Simulation summary

* bare θ-TaN(0001), ending in Ta, surface Ta atom (bonded to 3 N, and to O and C of the adsorbate; level with the adsorbate-free surface's top heavy atom; Ta-N 2.22 to 2.26 Å, Ta-adsorbate O 2.22 Å, Ta-adsorbate C 2.25 Å) beside reacted acetic acid (split into C2H3O (on Ta), O (on Ta) and H (on Ta)), areal coverage of 1.12 per square nanometer: r2SCAN ΔSCF on r2SCAN+rVV10 geometries (remark: its lab check passed, but had no case like this; the surface is metastable, as it has a lower form; its calibration, in a metal, may not carry over; other products may be lower) Ta 4f7/2 binding energy (referenced to the Fermi level, calibrated to one measured line) 22.86 eV
* bare (110)-oriented tantalum surface, surface Ta atom (bonded to 10 Ta, and to Mo and 2 Cl of the adsorbate; level with the adsorbate-free surface's top heavy atom; one of 2 alike) beside intact adsorbed MoCl5, areal coverage of 0.81 per square nanometer: PBEsol ΔSCF on r2SCAN+rVV10 geometries (remark: its lab check passed, but had no case like this; at best metastable, as a reacted form is lower) Ta 4f7/2 binding energy (referenced to the Fermi level, calibrated to one measured line) 22.05 eV, Ta 4f7/2 chemical shift referenced to the substrate's own Ta 4f7/2 line 0.48 eV
* dehydrated amorphous SiO2 surface exposing strained silicon atoms and bearing 1.4 free OH groups per square nanometer, Ta atom (bonded to 5 N, and to O of the surface) of intact adsorbed Ta(NMe2)5, areal coverage of 0.69 per square nanometer: HSE06 ΔSCF on r2SCAN+rVV10 geometries (remark: its lab check passed, but had no case like this; one small patch, and a learned potential made the glass; the surface is metastable, as it has a lower form; its calibration, in a metal, may not carry over; at best metastable, as a reacted form is lower; less sure for a transition metal in a compound) Ta 4f7/2 binding energy (referenced to the vacuum level of the adsorbate-free surface, calibrated to one measured line) 31.37 eV
* hydroxylated monoclinic HfO2(001), with 7.6 bridging OH per nm², Ta atom (in C12H29N3Ta; bonded to 3 N, and to 3 O of the surface) of the adsorbed product of the step O-H* + Ta(NtBu)(NEt2)3 → O-Ta(NtBu)(NEt2)2* + HNEt2, coverage 0.95 per nm²: HSE06 ΔSCF on r2SCAN+rVV10 geometries (remark: its lab check passed, but had no case like this; its calibration, in a metal, may not carry over; the product may have lower forms; less sure for a transition metal in a compound) Ta 4f7/2 binding energy (referenced to the vacuum level of the adsorbate-free surface, calibrated to one measured line) 29.20 eV
* amorphous Al2O3 with 7.2 OH groups/nm², Ta atom (bonded to 5 N, and to O of the surface) of intact adsorbed Ta(NMe2)5, areal coverage of 0.45 per square nanometer: HSE06 ΔSCF on r2SCAN+rVV10 geometries (remark: its lab check passed, but had no case like this; one small patch, and a learned potential made the glass; the surface is metastable, as it has a lower form; partly dissociated, with a bond stretched by over 18%; its calibration, in a metal, may not carry over; at best metastable, as a reacted form is lower; a bond of the surface opens; less sure for a transition metal in a compound) Ta 4f7/2 binding energy (referenced to the vacuum level of the adsorbate-free surface, calibrated to one measured line) 29.43 eV